formula & space group & theory & surface energy [J/m2] \\
\hline
Nb3Cu2Ag2(001) slab & No. 69 & r2SCAN & 0.81 \\